Calculated properties

| formula | space group | theory | volume [A^3/atom] |
|---|---|---|---|
| ordered GeS0.25Se0.25Te0.5 | Pm, no. 6 | DFT-LDA | 23.6 |